{"compound": "NH2* decomposition into NH* and H* on ruthenium (10-15) precovered with 8.9 NH nm⁻²", "system": "supercell area of 1.35 nm²", "method": "harmonic transition-state theory on optB88-vdW//rev-vdW-DF2", "remark": "the same calculation in rev-vdW-DF2 missed its lab check on clean surfaces' barriers", "log10(kf/s⁻¹) at 200 °C": -1.5, "log10(kf/s⁻¹) at 300 °C": 1.2, "log10(kf/s⁻¹) at 400 °C": 3.1}
{"compound": "H elimination from cyclo[CH2CHCHCHCHCH]* to give C6H6* and H* on the (100) facet of Rh", "method": "harmonic transition-state theory on optB88-vdW//rev-vdW-DF2", "remark": "the same calculation in rev-vdW-DF2 missed its lab check on barriers; the saddle is mainly another motion than the bond's breaking", "log10(kf/s⁻¹) at 200 °C": 10.1, "log10(kf/s⁻¹) at 300 °C": 10.5, "log10(kf/s⁻¹) at 400 °C": 10.8, "log10 of the reverse rate coefficient in s⁻¹ per surface site at 300 °C, for unit coverages of the reacting species": 2.3}
{"compound": "ligand dissociation step Ir(acac)2* → Ir(acac)* + acac* over Ir(100)", "system": "acac: acetylacetonate", "method": "harmonic transition-state theory on RPBE//rev-vdW-DF2", "remark": "the barrier may be far too high, as the path may not begin at the reactant's lowest pose", "log10(kf/s⁻¹) at 200 °C": 4.5, "log10(kf/s⁻¹) at 300 °C": 6.0, "log10(kf/s⁻¹) at 400 °C": 7.0, "log10 of the reverse rate coefficient in s⁻¹ per surface site at 300 °C, for unit coverages of the reacting species": 3.7}
{"compound": "reaction Ni(CH3CH(CH2)NCHCHNCH(CH3)CH3)(iPr-dad)* → Ni(iPr-dad)* + CH3CH(CH2)NCHCHNCH(CH3)CH3* on Al-terminated NiAl(100)", "system": "iPr-dad: 1,4-diisopropyl-1,4-diazabutadiene", "method": "harmonic transition-state theory on RPBE//rev-vdW-DF2", "remark": "the saddle has no imaginary mode on a rigid slab; DFT didn't follow the whole path", "log10(kf/s⁻¹) at 200 °C": 3.9, "log10(kf/s⁻¹) at 300 °C": 5.4, "log10(kf/s⁻¹) at 400 °C": 6.5, "log10 of the reverse rate coefficient in s⁻¹ per surface site at 300 °C, for unit coverages of the reacting species": -9.7}
{"compound": "reaction AlCpI* → AlI* + (Cp)* on Al/Cu-terminated η2-CuAl(001) (axes b < c < a)", "method": "harmonic transition-state theory on optB88-vdW//rev-vdW-DF2", "remark": "the same calculation in rev-vdW-DF2 missed its lab check on barriers; an adsorbate has partly split; the saddle has no imaginary mode on a rigid slab", "log10(kf/s⁻¹) at 200 °C": 10.4, "log10(kf/s⁻¹) at 300 °C": 10.4, "log10(kf/s⁻¹) at 400 °C": 10.4}
{"compound": "CH2OH* → CH2* + OH* on the Al/Cu-terminated θ-CuAl2(101) surface", "method": "harmonic transition-state theory on r²SCAN+rVV10//rev-vdW-DF2", "remark": "the same calculation in rev-vdW-DF2 missed its lab check on barriers", "log10(kf/s⁻¹) at 200 °C": 8.0, "log10(kf/s⁻¹) at 300 °C": 9.1, "log10(kf/s⁻¹) at 400 °C": 9.8, "log10 of the reverse rate coefficient in s⁻¹ per surface site at 300 °C, for unit coverages of the reacting species": -3.3}
{"compound": "the reaction Ru(EtCp)2* → Ru(cyclo[C(CHCH3)CHCHCHCH])(EtCp)* + H* on Al-terminated RuAl(100) precovered with 2.5 CH3 per nm²", "system": "1.61 nm² cell", "method": "harmonic transition-state theory on rev-vdW-DF2", "remark": "this method missed its lab check on clean surfaces' barriers; may be too fast, as any rise to the separated fragments isn't counted", "log10(kf/s⁻¹) at 200 °C": 0.2, "log10(kf/s⁻¹) at 300 °C": 2.3, "log10(kf/s⁻¹) at 400 °C": 3.8}
{"compound": "scission of surface-bound Al(CH3)3 into surface-bound Al(CH3)2 and CH3 on Mo(110) predosed with O to 6.2 atoms/nm²", "system": "supercell area of 1.12 nm²", "method": "harmonic transition-state theory on optB88-vdW//rev-vdW-DF2", "remark": "the same calculation in rev-vdW-DF2 missed its lab check on clean surfaces' barriers; an adsorbed state may be short-lived; may be too fast, as any rise to the separated fragments isn't counted", "log10(kf/s⁻¹) at 200 °C": 12.4, "log10(kf/s⁻¹) at 300 °C": 12.5, "log10(kf/s⁻¹) at 400 °C": 12.5}
{"compound": "the reaction SiH2I2* → SiH2I* + I* on Si-terminated tetragonal MoSi2(112) precovered with 4.0 PF3 per nm²", "system": "1.24 nm² cell", "method": "harmonic transition-state theory on RPBE//rev-vdW-DF2", "remark": "the surface itself rearranges; the layer rearranges into a lower form than its reference; an adsorbed state may be short-lived; the layer has a lower arrangement that the search missed; counts from the reactant's rearranged layer; the top may be too high, as its layer is in a higher form than the reactant's; the search may have missed a lower arrangement of the layer; only an estimate, as no saddle converged; the reactant is unbound in this method, so this means little", "log10(kf/s⁻¹) at 200 °C": 1.9, "log10(kf/s⁻¹) at 300 °C": 3.6, "log10(kf/s⁻¹) at 400 °C": 4.7}
{"compound": "the reaction Si3H8* → SiH3SiH2SiH2* + H* on Si-terminated CoSi2(111) precovered with 1.3 iPr-amd per nm²", "system": "1.49 nm² cell, iPr-amd: N,N'-diisopropylacetamidinate", "method": "harmonic transition-state theory on rev-vdW-DF2", "remark": "this method missed its lab check on clean surfaces' barriers", "log10(kf/s⁻¹) at 200 °C": 6.3, "log10(kf/s⁻¹) at 300 °C": 7.3, "log10(kf/s⁻¹) at 400 °C": 7.9, "log10 of the reverse rate coefficient in s⁻¹ per surface site at 300 °C, for unit coverages of the reacting species": 0.7, "log10 of the reactive sticking probability at 300 °C, assuming no blocking by the layer": -6.1}
{"compound": "decomposition of adsorbed CHCCHCHC to adsorbed CCHCHC and adsorbed CH on the Pt(111) surface", "method": "harmonic transition-state theory on RPBE//rev-vdW-DF2", "remark": "the saddle has no imaginary mode on a rigid slab", "log10(kf/s⁻¹) at 200 °C": -1.2, "log10(kf/s⁻¹) at 300 °C": 1.3, "log10(kf/s⁻¹) at 400 °C": 3.1, "log10 of the reverse rate coefficient in s⁻¹ per surface site at 300 °C, for unit coverages of the reacting species": 0.3}